Computed values

According to r2SCAN meta-GGA, hydrogen-occupied oxygen vacancy (one H) in a-In-Ga-Zn-O, metal atomic ratio In:Ga:Zn = 1:4:1 (H bound to Ga/In at 1.58/2.41 Å, q = +1, no O closer to H than the one at 2.76 Å) (remark: a learned potential made the glass; this method's wavenumbers just missed their lab check) has a highest harmonic vibrational frequency of H of 1800 cm⁻¹ and a net Bader charge of H of -0.42 e. According to r2SCAN meta-GGA, interstitial H in amorphous InGaZnO4 (charge -1, with H bonded to Zn at 1.71 Å, In at 1.86 Å, and 2.43 Å from the nearest O) (remark: a learned potential made the glass; this method's wavenumbers just missed their lab check) has a highest harmonic vibrational frequency of H of 1660 cm⁻¹ and a net Bader charge of H of -0.44 e. At the r2SCAN meta-GGA level, an O vacancy with one H inside, in amorphous InGaO (cation ratio In:Ga = 1:5) (defect charge +1, H bridging two Ga at 1.59 and 1.87 Å, H to nearest O 2.28 Å) (remark: a learned potential made the glass; this method's wavenumbers just missed their lab check) shows a highest harmonic vibrational frequency of H of 1877 cm⁻¹ and a net Bader charge of H of -0.47 e. At the r2SCAN meta-GGA level, H interstitial in amorphous In-Ga-Zn-O (In:Ga:Zn = 2:1:2) (H bound to Zn/In at 1.83/1.88 Å, q = -1, no O closer to H than the one at 2.54 Å) (remark: a learned potential made the glass; this method's wavenumbers just missed their lab check) shows a highest harmonic vibrational frequency of H of 1379 cm⁻¹ and a net Bader charge of H of -0.43 e. According to r2SCAN meta-GGA, interstitial H in amorphous Ga2O3 (charge -1, with H bonded to Ga at 1.57 Å, and 2.48 Å from the nearest O) (remark: a learned potential made the glass; this method's wavenumbers just missed their lab check) has a highest harmonic vibrational frequency of H of 1886 cm⁻¹ and a net Bader charge of H of -0.40 e. According to r2SCAN meta-GGA, an O vacancy with one H inside, in amorphous GaZnO (cation ratio Ga:Zn = 1:5) (H bound to Ga/Zn at 1.59/1.96 Å, q = -1, no O closer to H than the one at 2.42 Å) (remark: a learned potential made the glass; this method's wavenumbers just missed their lab check) has a highest harmonic vibrational frequency of H of 1769 cm⁻¹ and a net Bader charge of H of -0.44 e. According to r2SCAN meta-GGA, interstitial H in amorphous In-Zn oxide (In:Zn = 1:3) (charge -1, with H bonded to Zn at 1.66 Å, Zn at 1.74 Å, and 2.53 Å from the nearest O) (remark: a learned potential made the glass; this method's wavenumbers just missed their lab check) has a highest harmonic vibrational frequency of H of 1427 cm⁻¹ and a net Bader charge of H of -0.43 e. At the r2SCAN meta-GGA level, H at an interstitial site in amorphous In-Zn oxide (In:Zn = 1:5 at. ratio) (q = -1, μ₃-H with r(Zn–H) = 1.67, 1.73, 1.93 Å and shortest r(O···H) = 2.52 Å) (remark: a learned potential made the glass; this method's wavenumbers just missed their lab check) shows a highest harmonic vibrational frequency of H of 1461 cm⁻¹ and a net Bader charge of H of -0.44 e. At the r2SCAN meta-GGA level, hydrogen-occupied oxygen vacancy (one H) in a-In-Ga-Zn-O, metal atomic ratio In:Ga:Zn = 1:3:2 (defect charge +1, H bridging two Ga at 1.67 and 1.72 Å, H to nearest O 2.69 Å) (remark: a learned potential made the glass; this method's wavenumbers just missed their lab check) shows a highest harmonic vibrational frequency of H of 1617 cm⁻¹ and a net Bader charge of H of -0.46 e. According to r2SCAN meta-GGA, interstitial H in amorphous In-Zn oxide (In:Zn = 5:1) (charge -1, with H bonded to In at 1.76 Å, In at 1.94 Å, In at 2.14 Å, and 2.22 Å from the nearest O) (remark: a learned potential made the glass; this method's wavenumbers just missed their lab check) has a highest harmonic vibrational frequency of H of 1841 cm⁻¹ and a net Bader charge of H of -0.44 e. At the r2SCAN meta-GGA level, an O vacancy holding one H in amorphous In-Ga-Zn oxide (In:Ga:Zn = 10:1:1) (charge -1, with H bonded to In at 1.80 Å, In at 2.12 Å, and 2.27 Å from the nearest O) (remark: a learned potential made the glass; this method's wavenumbers just missed their lab check) shows a highest harmonic vibrational frequency of H of 1664 cm⁻¹ and a net Bader charge of H of -0.45 e. At the r2SCAN meta-GGA level, the H_O defect, a single H in place of O, in a-In2O3 (q = +1, μ₃-H with r(In–H) = 1.83, 2.13, 2.39 Å and shortest r(O···H) = 2.76 Å) (remark: a learned potential made the glass; this method's wavenumbers just missed their lab check) shows a highest harmonic vibrational frequency of H of 1372 cm⁻¹ and a net Bader charge of H of -0.45 e. At the r2SCAN meta-GGA level, H at an interstitial site in amorphous Ga-Zn oxide (Ga:Zn = 1:1 at. ratio) (H bound to Ga/Zn at 1.56/2.09 Å, q = -1, no O closer to H than the one at 2.52 Å) (remark: a learned potential made the glass; this method's wavenumbers just missed their lab check) shows a highest harmonic vibrational frequency of H of 1895 cm⁻¹ and a net Bader charge of H of -0.42 e. According to r2SCAN meta-GGA, an O vacancy holding one H in amorphous In-Ga-Zn oxide (In:Ga:Zn = 2:1:3) (charge +1, with H bonded to In at 1.80 Å, Zn at 2.02 Å, Zn at 2.21 Å, and 2.39 Å from the nearest O) (remark: a learned potential made the glass; this method's wavenumbers just missed their lab check) has a highest harmonic vibrational frequency of H of 1550 cm⁻¹ and a net Bader charge of H of -0.42 e. According to r2SCAN meta-GGA, H interstitial in amorphous In-Ga-Zn-O (In:Ga:Zn = 2:2:1) (defect charge -1, H bridging two In at 1.84 and 1.90 Å, H to nearest O 2.52 Å) (remark: a learned potential made the glass; this method's wavenumbers just missed their lab check) has a highest harmonic vibrational frequency of H of 1566 cm⁻¹ and a net Bader charge of H of -0.42 e. At the r2SCAN meta-GGA level, interstitial H in amorphous In-Ga oxide (In:Ga = 1:1) (charge -1, with H bonded to Ga at 1.77 Å, In at 2.14 Å, In at 2.30 Å, and 2.39 Å from the nearest O) (remark: a learned potential made the glass; this method's wavenumbers just missed their lab check) shows a highest harmonic vibrational frequency of H of 1289 cm⁻¹ and a net Bader charge of H of -0.51 e. According to r2SCAN meta-GGA, an O vacancy with one H inside, in amorphous InGaO (cation ratio In:Ga = 3:1) (H bound to Ga/In at 1.69/1.99 Å, q = +1, no O closer to H than the one at 2.73 Å) (remark: a learned potential made the glass; this method's wavenumbers just missed their lab check) has a highest harmonic vibrational frequency of H of 1540 cm⁻¹ and a net Bader charge of H of -0.48 e. At the r2SCAN meta-GGA level, interstitial H in amorphous In-Ga-Zn oxide (In:Ga:Zn = 1:3:6) (charge -1, with H bonded to Zn at 1.69 Å, Zn at 1.91 Å, Zn at 2.00 Å, and 2.58 Å from the nearest O) (remark: a learned potential made the glass; this method's wavenumbers just missed their lab check) shows a highest harmonic vibrational frequency of H of 1260 cm⁻¹ and a net Bader charge of H of -0.45 e. At the r2SCAN meta-GGA level, hydrogen-occupied oxygen vacancy (one H) in a-In-Ga-Zn-O, metal atomic ratio In:Ga:Zn = 1:1:4 (H bound to Zn/In at 1.57/2.02 Å, q = -1, no O closer to H than the one at 2.36 Å) (remark: a learned potential made the glass; this method's wavenumbers just missed their lab check) shows a highest harmonic vibrational frequency of H of 1786 cm⁻¹ and a net Bader charge of H of -0.43 e. According to r2SCAN meta-GGA, H interstitial in amorphous In-Ga-Zn-O (In:Ga:Zn = 1:1:2) (H bound to Zn/In at 1.73/1.97 Å, q = -1, no O closer to H than the one at 2.64 Å) (remark: a learned potential made the glass; this method's wavenumbers just missed their lab check) has a highest harmonic vibrational frequency of H of 1369 cm⁻¹ and a net Bader charge of H of -0.46 e. At the r2SCAN meta-GGA level, an O vacancy holding one H in amorphous In-Ga oxide (In:Ga = 1:2) (charge -1, with H bonded to Ga at 1.54 Å, and 2.57 Å from the nearest O) (remark: a learned potential made the glass; this method's wavenumbers just missed their lab check) shows a highest harmonic vibrational frequency of H of 1993 cm⁻¹ and a net Bader charge of H of -0.39 e. At the r2SCAN meta-GGA level, H at an interstitial site in amorphous Sn-Zn oxide (Sn:Zn = 1:2 at. ratio) (charge state -1, H bonded to Sn (1.75 Å), closest O 2.50 Å away from H) (remark: a learned potential made the glass; this method's wavenumbers just missed their lab check) shows a highest harmonic vibrational frequency of H of 1676 cm⁻¹ and a net Bader charge of H of -0.40 e. According to r2SCAN meta-GGA, an O vacancy holding one H in amorphous In-Ga-Zn oxide (In:Ga:Zn = 2:1:1) (charge +1, with H bonded to In at 1.80 Å, and 2.52 Å from the nearest O) (remark: a learned potential made the glass; this method's wavenumbers just missed their lab check) has a highest harmonic vibrational frequency of H of 1535 cm⁻¹ and a net Bader charge of H of -0.43 e. According to r2SCAN meta-GGA, hydrogen-occupied oxygen vacancy (one H) in a-In-Ga-Sn-O, metal atomic ratio In:Ga:Sn = 4:1:1 (H bound to Ga/In at 1.63/2.29 Å, q = -1, no O closer to H than the one at 2.65 Å) (remark: a learned potential made the glass; this method's wavenumbers just missed their lab check) has a highest harmonic vibrational frequency of H of 1590 cm⁻¹ and a net Bader charge of H of -0.48 e.